Computed values

According to HSE06, tetragonal Al4Sn in I4/m has a computed band gap of 0.0 eV.
According to HSE06, monoclinic Fr2Na3Cl5 in C2/m has a computed band gap of 5.7 eV.
At the LDA level, SnGe2Sb2Te6 in R3m (at 6 GPa) shows a computed band gap of 0.0 eV.
According to M08-HX, rhombohedral InAl4P4Sb in R3m (-1.5% uniaxial strain along [11-20]) has a computed band gap of 2.7 eV.